Computed values

Q: What does HSE06 hybrid DFT give for rhombohedral double perovskite Sr2CrOsO6?
A: The calculated least direct gap is 2.93 eV.

Task: estimate the HSE06 hybrid DFT result for C4H5EuN2O7S (space group P21/c).
Answer: calculated least direct gap 1.83 eV